GGA-PBEsol predicts that Co substituting for Rh (9-fold site) in Rh2Al5 in P63/mmc (1 in 8) has a ΔE$_{sub}$ of 0.7 eV. GGA-PBEsol gives a cubic Cs$_{2}$NpBr$_{6}$(111) slab in Fm$\bar{3}$m (6.3 Å thick film) (remark: doubtful: the run may have ended in a false, metastable or unconverged electronic or spin state) an electron affinity χ of 4.7 eV. r²SCAN gives a Mn$_\text{Cr}$ center in cubic MoCr$_{4}$Pt in F$\bar{4}$3m (1 of 16 replaced) a ΔE$_{sub}$ of -0.1 eV. GGA-PBEsol gives a tetragonal TiPt(110) slab in P4/mmm (17.7 Å thick film) a surface energy γ of 2.5 J m-2. r²SCAN predicts that Si substituting for Ti in Ti3Ni4 in R-3 (1 in 12) has a ΔE$_{sub}$ of -0.4 eV. HSE06+D3 predicts that monoclinic ZrS$_{3}$ in P2$_{1}$/m has a theoretical E$_{g}$ (direct) of 2.039 eV. Measurements on ZrS3 (P21/m) find a smallest direct gap of 2.57 eV (ZrSe3 type, single crystal, E perpendicular to b, optical absorption). GGA-PBEsol predicts that a tetragonal EuFe$_{2}$Si$_{2}$(101) slab in I4/mmm (10.9 Å thick film) has a surface energy γ of 2.2 J m-2. EAM (force field) gives a hexagonal TiCo$_{3}$(10$\bar{1}$0) slab in P6$_{3}$/mmc (10.9 Å thick film) a surface energy γ of 1.9 J m-2. HSE predicts that monoclinic SrSeO$_{3}$ in P2$_{1}$/m (remark: doubtful: it includes the strain energy of another functional's geometry) has a ΔE$_{f}$ of -2.0 eV/atom. When SrSeO3 (phase not stated) is measured, the formation enthalpy is -250.4 kcal/mol (298 K). r²SCAN gives a neutral Ba vacancy (3-fold site) in Ba2GaSnP in P-1 (30-atom cell) an average outward breathing displacement of the defect's nearest neighbours of 0.085 Å and a maximum host-atom displacement of 0.136 Å. GGA-PBEsol predicts that a tetragonal TiNb(110) slab in P4/mmm (14.5 Å thick film) has a workfunction of 4.7 eV. r²SCAN gives trigonal Ca$_{2}$MgCu$_{2}$ in P$\bar{3}$m1 an a-axis lattice constant of 4.374 Å and a c of 7.943 Å.